Simulation summary

S + Se system (two neutral atoms in free space), interaction energy as a fraction of the bare internuclear repulsion, lowest state identified by scalar-relativistic r²SCAN (remark: not checked against measurements) → screening function at r = 0.5 Å 0.0694, screening function at r = 0.6 Å 0.0460, screening function at r = 0.7 Å 0.0315, screening function at r = 0.8 Å 0.0226, screening function at r = 0.9 Å 0.0166, screening function at r = 1 Å 0.0122
gas-phase ion-pair formation e⁻ + SbMe → Sb⁺ + CH3⁻ + e⁻ by r²SCAN-D4//ωB97X-D3(BJ) (remark: not checked against measurements; an atom's spin-orbit lowering may be too small) → 0 K thermochemical threshold energy 10.99 eV
CHCCHCCHCHO* dissociation to CHCCHCCHCO* + H* at the (0001) surface of ruthenium by harmonic transition-state theory on optB88-vdW//rev-vdW-DF2 (remark: the same calculation in rev-vdW-DF2 missed its lab check on barriers) → decadic logarithm of the forward rate coefficient in s⁻¹ at 200 °C 12.8, decadic logarithm of the forward rate coefficient in s⁻¹ at 300 °C 12.9, decadic logarithm of the forward rate coefficient in s⁻¹ at 400 °C 12.9, log10 of the site-normalized backward rate constant in s⁻¹ at unit coverages, 300 °C 8.4, log10 of the reaction probability per gas-surface collision at 300 °C 0.0
Al(111) surface carrying 14.5 adsorbed sulfur atoms per nm², with no termination before adsorption, reaction 1/2 S2(g) → S(surface), 0.83 nm² slab cell by RPBE//r²SCAN+rVV10 (remark: r2SCAN+rVV10 missed its lab check; a rebuilt layer, which a real surface needn't reach) → mean ΔE_rxn from zero up to this coverage -2.09 eV, average reaction energy from 10.9 per nm² to this coverage -2.19 eV
BaSn (space group No. 63), r2SCAN-optimized geometry with lattice parameters c < a < b by r²SCAN + SOC → Sharvin conductance per unit area through the (111) plane 0.108 ×10¹⁵ S/m²
the gas-phase dissociative ionization e⁻ + CH2SiH3 → SiH3CH⁺ (rearranged) + H + 2 e⁻, parent molecule: silylmethyl radical by CCSD(T)//ωB97X-D3(BJ) (remark: not checked against measurements) → 0 K thermochemical threshold energy 11.12 eV
O-vacancy defect near the interface of an amorphous Al₂O₃ film on amorphous InGa₃Zn₂O₈, z = 4.0 Å into a-InGa₃Zn₂O₈ (z = 0 at interface 1), bonding neighbors: 2 Ga, 1 In by HSE (remark: one site in one model; the glass itself may hold the carrier; a nearby site is lower; a lower state of another sort isn't counted; not converged with the cell's size; a lower structure may be missing; this method missed its lab check; includes rebonding) → configuration coordinate displacement ΔQ for the +2/0 transition 14.8 amu^½ Å
interstitial hydrogen close to the interface of a HfO₂/SiO₂ bilayer on (001)-oriented Si₀.₅Ge₀.₅ biaxially strained to the Si lattice constant, 3.0 Å into the amorphous SiO2 from interface 2, the first interface of SiO2 with HfO2, bonded to 1 O at charge +1, bonded to 1 Si at charge -1 by HISS (remark: one site in one model; one charge is only metastable; a lower state of another sort isn't counted; the same calculation in HSE06 missed its lab check) → trap energy ET − EV for the +1/-1 transition, with respect to the Si₀.₅Ge₀.₅ valence band -0.22 eV
the gas-phase dissociation BHMe2⁺ → BHMe⁺ + CH3 by ωB97M-V//ωB97X-D3(BJ) (remark: not checked against measurements) → energy change on dissociation at 0 K 1.19 eV
(101)-oriented alpha-cristobalite SiO₂ with a surface concentration of 4.9 NH₂/nm2, reaction N-H* + InMe3 → N-InMe2* + CH4 (first ligand exchange), A_cell = 1.63 nm² by HSE06-D3(BJ)//r²SCAN+rVV10 (remark: the surface is metastable, as it has a lower form) → lowest unoccupied eigenvalue of the final-state slab (E_vac = 0, any gas-phase product removed) -0.97 eV
amorphous InGaZnO4 of low density (4.75 g/cm³), O atom (bonded to 2 In, 1 Ga and 1 Zn; 3.82 Å from the defect) at interstitial H (charge +1; as a hydroxyl; nearest metals Zn at 2.6 Å, In at 2.6 Å, In at 2.7 Å, Ga at 3.3 Å and Ga at 3.6 Å) by r²SCAN (remark: such values missed their lab check; a learned potential made the glass; includes a lasting rearrangement of the glass; the sign means little, as η is near 1) → ¹⁷O quadrupolar coupling constant C_Q -2.74 MHz, asymmetry parameter of the nuclear quadrupole interaction 0.91
TiAl₃ (space group No. 139), interstitial H (Hᵢ) diffusion, slowest axis [001], without tunneling correction by PBEsol + harmonic transition-state theory on rescaled r²SCAN geometries and vibrations (remark: not checked against measurements) → log10 of the diffusion coefficient in m²/s at 100 °C -18.2, log10 of the diffusion coefficient in m²/s at 400 °C -12.4, log10 of the diffusion coefficient in m²/s at 800 °C -9.8, Arrhenius activation energy Ea of diffusion at 400 °C 0.96 eV, log₁₀[D₀/(m² s⁻¹)] at 400 °C -5.2
O at an interstitial site in amorphous In-Ga-Zn oxide (In:Ga:Zn = 1:3:6 at. ratio), averaged across sites by r²SCAN (remark: a learned potential made the glass; not checked against measurements, and a related check on crystals missed) → (0/-2) level relative to the valence band maximum 0.46 eV
the reaction N2H4* + Br* → NH2NH* + HBr* on Mo(321) by optB88-vdW//rev-vdW-DF2 (remark: the same calculation in rev-vdW-DF2 missed its lab check; a lower path, on which other bonds change too, may exist) → ΔE‡ from the separately adsorbed reactants 2.00 eV
Ne + Lu system (two neutral atoms in free space), interaction energy as a fraction of the bare internuclear repulsion, lowest state identified by scalar-relativistic r²SCAN (remark: not checked against measurements) → screening function at r = 2 Å 0.000216, screening function at r = 2.2 Å 0.000129, screening function at r = 2.4 Å 8.5e-05, screening function at r = 2.6 Å 5.45e-05, screening function at r = 2.8 Å 3.51e-05, screening function at r = 3 Å 2.19e-05
2-atom Cu cluster on TiN(111), with a full layer of O in the places of the next N, and H on one O in three, lowest-energy 3D or upright configuration by r²SCAN+rVV10 (remark: an idealized termination) → min. d(Cu–Cu), intracluster 2.20 Å, shortest adsorbate–O(surface) distance 1.87 Å, cluster charge by Bader (QTAIM) partitioning 0.11 e, net spin magnetization of the cluster by Hirshfeld partitioning 0.0 μ_B, cluster–support adhesion energy, E_adh (gas-phase cluster fixed in the adsorbed geometry as reference, positive for binding) 1.61 eV
third intermediate in the aqueous cleavage of the Ta-O bond of TaO(OH)2-OTaO(OH)2 (a cluster model of Ta2O5) by H2O2 (keeping its O-O bond), 3 further explicit waters, etchant at 1 mol/L, a path on which the metal first binds the new group; at this point: with the bond whole and a new group other than water on the metal by ωB97M-V/SMD//B3LYP-D4 → Ta–O(leaving group) Wiberg bond index 0.74, IAO atomic charge at the Ta centre 2.00 e, intrinsic atomic orbital (IAO) charge of the departing oxygen -0.81 e
gaseous Hf(NMe2)2(OEt), name: bis(dimethylamido)(ethoxo)hafnium by ωB97M-V//ωB97X-D3(BJ) (remark: not checked against measurements) → vertical ionization potential 5.66 eV, adiabatic ionization potential 5.40 eV, EA_vert 0.09 eV, adiabatic electron affinity (EA_a) 0.20 eV, anion vertical electron detachment energy (VEDE) 0.35 eV
a 3-atom Ni cluster on hydroxylated α-Al2O3(0001), with 15.3 bridging OH per nm², lowest form found, unreacted with the surface by GGA-PBEsol (remark: the same calculation in r2SCAN+rVV10 missed its lab check; may include a change of the surface itself) → energy cost of splitting off one atom as an isolated adatom 1.91 eV
single V atom on freestanding 1T-SnS₂ monolayer with two S vacancies at nearest sites on opposite faces by r²SCAN+rVV10 (remark: this method missed its lab check; a lower state that displaces an atom of the sheet isn't counted) → binding energy at the global-minimum site with respect to the free atom, positive if bound 5.36 eV, most favourable site energy per V atom relative to bulk V -0.45 eV, ΔE_min (ref. adatom on pristine sheet) -0.85 eV
gaseous GaMe2Br⁺, doublet, cation of: bromodimethylgallium by ωB97X-D3(BJ) → zero-point energy 1.935 eV
otherwise H-covered Si(001)-2×1, reaction PH2* + H* → PH* + H2(g) (elimination from an adsorbed fragment; the group's H leaves with the other site's H, and its P atom bonds to that site) at neighbouring atoms of two dimers in one row (Ge-PH2 and Ge-H), 2.36 nm² cell by HSE06-D3(BJ)//r²SCAN+rVV10 with a CCSD(T) cluster correction (remark: not checked against measurements) → reaction energy to the separated products 1.46 eV, energy of reaction to the adsorbed products (desorption not included) 1.39 eV, energy cost of desorbing the gaseous product from the surface 0.06 eV
HF(ads) on Al-terminated CuAl₂(001), θ phase by r²SCAN+rVV10//rev-vdW-DF2 (remark: the same calculation in rev-vdW-DF2 missed its lab check; some starts fell apart, so it may be short-lived) → ΔE_ads (negative for stable adsorption) -0.25 eV
perovskite SrHfO3 with 1 Ta for Hf and 1 N for O in 8 formula units, lowest arrangement found, stress-free, space group P1, pseudocubic axes a ≤ b ≤ c, single domain at 0 K and fixed strain by GGA-PBEsol (remark: not checked against measurements; the cell is polar, so this may be a frozen ferroelectric's response) → dielectric constant along a between fields of ±1 MV/cm 34.7, induced polarization along the a axis at 1 MV/cm for the stiffer field polarity 2.98 μC/cm², energy storage density (ESD) at 1 MV/cm in the stiffer of the ±a directions 1.49 J/cm³, polarization change ΔP along a under 1 MV/cm applied in the dielectrically softer sense 2.99 μC/cm², energy-storage density W at E = 1 MV/cm (E ∥ a, softer sense) 1.49 J/cm³